DFT results

Within r²SCAN, a Zn atom (bonded to 4 O; 2.49 Å from the defect) at interstitial H (charge -1; as a hydroxyl; nearest metals Zn at 2.3 Å, In at 2.4 Å, Zn at 2.4 Å, Zn at 2.5 Å and Zn at 2.8 Å) in amorphous InGaZnO4 (remark: not checked against measurements; a learned potential made the glass; it may ionize in a larger cell; metals trap two of the electrons, and in HSE06 such forms are almost never as stable as charge +1; includes a lasting rearrangement of the glass; without the cell's charged background, about 0.2 eV higher per unit of positive charge; with the core hole its sign may differ) is found to have an initial-state Zn 1s core-level shift (CLS) from the mean Zn binding energy in the defect-free film of 0.20 eV and an initial-state chemical shift of the Zn 1s XPS binding energy from the same atom's defect-free value of 0.33 eV. A Zn atom (neighbours O at 1.89, 1.91 and 1.97 Å; nearest metal In at 2.92 Å; 2.59 Å from the defect) at an O vacancy (charge +2; the missing O was bonded to 1 In and 3 Zn; nearest metals Zn at 2.2 Å, Zn at 2.6 Å, In at 2.7 Å, Zn at 2.7 Å and Zn at 3.3 Å) in In-Ga-Zn oxide (amorphous, 3:1:1 metal atomic ratio) was studied in r²SCAN (remark: not checked against measurements; a learned potential made the glass; without the cell's charged background, about 0.2 eV higher per unit of positive charge; with the core hole its sign may differ), where its initial-state Zn 1s core-level shift (CLS) from the mean Zn binding energy in the defect-free film equals 1.10 eV and its initial-state chemical shift of the Zn 1s XPS binding energy from the same atom's defect-free value equals 1.00 eV. A Zn atom (bonded to 4 O; 3.30 Å from the defect) at interstitial H (charge -1; as H on metal; nearest metals Zn at 1.7 Å, Zn at 1.9 Å, Ga at 2.4 Å, Ga at 3.2 Å and Zn at 3.3 Å) in amorphous ternary oxide containing gallium and zinc in a mole ratio of 1 to 1 was studied in r²SCAN (remark: not checked against measurements; a learned potential made the glass; usually not the lowest form at this charge; without the cell's charged background, about 0.2 eV higher per unit of positive charge; with the core hole its sign may differ), where its initial-state Zn 1s core-level shift (CLS) from the mean Zn binding energy in the defect-free film equals 0.04 eV and its initial-state chemical shift of the Zn 1s XPS binding energy from the same atom's defect-free value equals -0.18 eV. Within r²SCAN, a Zn atom (bonded to 5 O; 3.20 Å from the defect) at an O vacancy (charge 0; the missing O was bonded to 4 Zn; nearest metals Zn at 1.5 Å, Zn at 1.8 Å, Zn at 1.9 Å, Zn at 3.2 Å and Zn at 3.3 Å) in amorphous In-Ga-Zn oxide (In:Ga:Zn = 1:1:4) (remark: not checked against measurements; a learned potential made the glass; with the core hole its sign may differ) is found to have an initial-state Zn 1s core-level shift (CLS) from the mean Zn binding energy in the defect-free film of -0.52 eV and an initial-state chemical shift of the Zn 1s XPS binding energy from the same atom's defect-free value of -0.07 eV. A Zn atom (bonded to 3 O; 3.28 Å from the defect) at interstitial H (charge +1; as a hydroxyl; nearest metals Zn at 2.3 Å, In at 2.6 Å, In at 2.8 Å, In at 2.9 Å and Zn at 3.2 Å) in amorphous ternary oxide containing indium and zinc in a mole ratio of 1 to 2 was studied in r²SCAN (remark: not checked against measurements; a learned potential made the glass; without the cell's charged background, about 0.2 eV higher per unit of positive charge; with the core hole its sign may differ), where its initial-state Zn 1s core-level shift (CLS) from the mean Zn binding energy in the defect-free film equals 0.69 eV and its initial-state chemical shift of the Zn 1s XPS binding energy from the same atom's defect-free value equals 0.29 eV. A Zn atom (bonded to 4 O; 2.92 Å from the defect) at an O vacancy (charge 0; the missing O was bonded to 1 In and 3 Zn; nearest metals Zn at 1.7 Å, Zn at 1.8 Å, Zn at 2.1 Å, In at 2.2 Å and Zn at 2.9 Å) in amorphous ternary oxide containing indium and zinc in a mole ratio of 1 to 5 was studied in r²SCAN (remark: not checked against measurements; a learned potential made the glass; it may ionize in a larger cell; with the core hole its sign may differ), where its initial-state Zn 1s core-level shift (CLS) from the mean Zn binding energy in the defect-free film equals 0.32 eV and its initial-state chemical shift of the Zn 1s XPS binding energy from the same atom's defect-free value equals 0.14 eV. Within r²SCAN, a Zn atom (bonded to 4 O; 3.70 Å from the defect) at an O vacancy (charge +2; the missing O was bonded to 4 Zn; nearest metals Zn at 2.1 Å, Zn at 2.4 Å, Zn at 2.5 Å, Zn at 2.9 Å and Ga at 3.0 Å) in amorphous ternary oxide containing gallium and zinc in a mole ratio of 1 to 2 (remark: not checked against measurements; a learned potential made the glass; includes a lasting rearrangement of the glass; without the cell's charged background, about 0.2 eV higher per unit of positive charge; with the core hole its sign may differ) is found to have an initial-state Zn 1s core-level shift (CLS) from the mean Zn binding energy in the defect-free film of -0.16 eV and an initial-state chemical shift of the Zn 1s XPS binding energy from the same atom's defect-free value of 0.15 eV. Within r²SCAN, a Zn atom (bonded to 4 O; 3.50 Å from the defect) at interstitial H (charge +1; as a hydroxyl; nearest metals Ga at 2.5 Å, Zn at 2.6 Å, Ga at 2.8 Å, Ga at 3.4 Å and Zn at 3.5 Å) in amorphous Ga-Zn oxide (Ga:Zn = 5:1) (remark: not checked against measurements; a learned potential made the glass; includes a lasting rearrangement of the glass; without the cell's charged background, about 0.2 eV higher per unit of positive charge; with the core hole its sign may differ) is found to have an initial-state Zn 1s core-level shift (CLS) from the mean Zn binding energy in the defect-free film of 0.84 eV and an initial-state chemical shift of the Zn 1s XPS binding energy from the same atom's defect-free value of 0.28 eV. Within r²SCAN, a Zn atom (bonded to 5 O; 3.68 Å from the defect) at interstitial H (charge -1; as H on metal; nearest metals Zn at 1.7 Å, Zn at 1.7 Å, Zn at 2.7 Å, In at 2.9 Å and Zn at 3.0 Å) in In-Ga-Zn oxide (amorphous, 1:1:2 metal atomic ratio) (remark: not checked against measurements; a learned potential made the glass; usually not the lowest form at this charge; without the cell's charged background, about 0.2 eV higher per unit of positive charge; with the core hole its sign may differ) is found to have an initial-state Zn 1s core-level shift (CLS) from the mean Zn binding energy in the defect-free film of -0.03 eV and an initial-state chemical shift of the Zn 1s XPS binding energy from the same atom's defect-free value of -0.13 eV. Within r²SCAN, a Zn atom (bonded to 4 O; 3.94 Å from the defect) at an O vacancy holding two H (charge 0; as two H on metals; the missing O was bonded to 1 In, 1 Ga and 2 Zn; nearest metals Ga at 1.9 Å, Zn at 2.1 Å, Zn at 2.1 Å, In at 2.4 Å and Zn at 3.3 Å) in In-Ga-Zn oxide (amorphous, 2:1:3 metal atomic ratio) (remark: not checked against measurements; a learned potential made the glass; with the core hole its sign may differ) is found to have an initial-state Zn 1s core-level shift (CLS) from the mean Zn binding energy in the defect-free film of 0.79 eV and an initial-state chemical shift of the Zn 1s XPS binding energy from the same atom's defect-free value of -0.02 eV. A Zn atom (with a share of the trapped electrons; neighbours O at 2.01, 2.01 and 2.12 Å; nearest metal Zn at 2.44 Å; 4.29 Å from the defect) at interstitial H (charge -1; as a hydroxyl; nearest metals Zn at 2.2 Å, Zn at 2.4 Å, Zn at 2.4 Å, In at 2.6 Å and Zn at 2.7 Å) in amorphous ternary oxide containing indium and zinc in a mole ratio of 1 to 3 was studied in r²SCAN (remark: not checked against measurements; a learned potential made the glass; it may ionize in a larger cell; metals trap two of the electrons, and in HSE06 such forms are almost never as stable as charge +1; includes a lasting rearrangement of the glass; without the cell's charged background, about 0.2 eV higher per unit of positive charge; with the core hole its sign may differ), where its initial-state Zn 1s core-level shift (CLS) from the mean Zn binding energy in the defect-free film equals 0.72 eV and its initial-state chemical shift of the Zn 1s XPS binding energy from the same atom's defect-free value equals 0.88 eV. Within r²SCAN, a Zn atom (bonded to 4 O; 3.26 Å from the defect) at an O vacancy (charge +2; the missing O was bonded to 1 Ga and 3 Zn; nearest metals Ga at 2.1 Å, Zn at 2.2 Å, Zn at 2.3 Å, Zn at 2.7 Å and Zn at 3.2 Å) in In-Ga-Zn oxide (amorphous, 2:1:2 metal atomic ratio) (remark: not checked against measurements; a learned potential made the glass; includes a lasting rearrangement of the glass; without the cell's charged background, about 0.2 eV higher per unit of positive charge; with the core hole its sign may differ) is found to have an initial-state Zn 1s core-level shift (CLS) from the mean Zn binding energy in the defect-free film of 0.05 eV and an initial-state chemical shift of the Zn 1s XPS binding energy from the same atom's defect-free value of 0.29 eV. A Zn atom (bonded to 5 O; to 4 O without the defect; 3.42 Å from the defect) at an O vacancy (charge +2; the missing O was bonded to 1 In and 2 Ga; nearest metals Ga at 2.3 Å, In at 2.3 Å, Ga at 2.8 Å, Ga at 3.2 Å and Ga at 3.2 Å) in In-Ga-Zn oxide (amorphous, 1:3:2 metal atomic ratio) was studied in r²SCAN (remark: not checked against measurements; a learned potential made the glass; without the cell's charged background, about 0.2 eV higher per unit of positive charge; with the core hole its sign may differ), where its initial-state Zn 1s core-level shift (CLS) from the mean Zn binding energy in the defect-free film equals 0.07 eV and its initial-state chemical shift of the Zn 1s XPS binding energy from the same atom's defect-free value equals -0.09 eV. Within r²SCAN, a Zn atom (neighbours O at 1.87, 1.93 and 1.96 Å; nearest metal Zn at 3.13 Å; 2.93 Å from the defect) at interstitial H (charge +1; as a hydroxyl; nearest metals Zn at 2.3 Å, Ga at 2.4 Å, Zn at 2.9 Å, Zn at 3.0 Å and In at 3.0 Å) in In-Ga-Zn oxide (amorphous, 2:1:1 metal atomic ratio) (remark: not checked against measurements; a learned potential made the glass; the structure isn't a minimum in HSE06; without the cell's charged background, about 0.2 eV higher per unit of positive charge; with the core hole its sign may differ) is found to have an initial-state Zn 1s core-level shift (CLS) from the mean Zn binding energy in the defect-free film of 0.62 eV and an initial-state chemical shift of the Zn 1s XPS binding energy from the same atom's defect-free value of 0.56 eV. Within r²SCAN, a Zn atom (bonded to 4 O; to 3 O without the defect; 3.53 Å from the defect) at an O vacancy holding one H (charge +1; as H on metal; the missing O was bonded to 1 Ga and 3 Zn; nearest metals Zn at 1.7 Å, Zn at 1.9 Å, Zn at 2.2 Å, Ga at 2.9 Å and Zn at 2.9 Å) in In-Ga-Zn oxide (amorphous, 1:3:6 metal atomic ratio) (remark: not checked against measurements; a learned potential made the glass; without the cell's charged background, about 0.2 eV higher per unit of positive charge; with the core hole its sign may differ) is found to have an initial-state Zn 1s core-level shift (CLS) from the mean Zn binding energy in the defect-free film of -0.11 eV and an initial-state chemical shift of the Zn 1s XPS binding energy from the same atom's defect-free value of -0.39 eV. Within r²SCAN, a Zn atom (neighbours O at 1.94, 1.98 and 2.05 Å; H at 1.73 Å; nearest metal Zn at 3.07 Å; 1.73 Å from the defect) at an O vacancy holding two H (charge +2; as one H on metal and a hydroxyl; the missing O was bonded to 4 In and 1 Zn; nearest metals Zn at 2.0 Å, In at 2.3 Å, In at 2.6 Å, In at 2.7 Å and In at 2.8 Å) in amorphous ternary oxide containing indium and zinc in a mole ratio of 5 to 1 (remark: not checked against measurements; a learned potential made the glass; without the cell's charged background, about 0.2 eV higher per unit of positive charge; with the core hole its sign may differ) is found to have an initial-state Zn 1s core-level shift (CLS) from the mean Zn binding energy in the defect-free film of 0.83 eV and an initial-state chemical shift of the Zn 1s XPS binding energy from the same atom's defect-free value of 0.90 eV. Within r²SCAN, a Zn atom (bonded to 4 O; 3.59 Å from the defect) at an O vacancy (charge +2; the missing O was bonded to 1 Ga and 3 Zn; nearest metals Zn at 2.1 Å, Zn at 2.2 Å, Zn at 2.3 Å, Ga at 2.4 Å and Zn at 3.5 Å) in amorphous Ga-Zn oxide (Ga:Zn = 1:5) (remark: not checked against measurements; a learned potential made the glass; includes a lasting rearrangement of the glass; without the cell's charged background, about 0.2 eV higher per unit of positive charge; with the core hole its sign may differ) is found to have an initial-state Zn 1s core-level shift (CLS) from the mean Zn binding energy in the defect-free film of -0.11 eV and an initial-state chemical shift of the Zn 1s XPS binding energy from the same atom's defect-free value of 0.19 eV.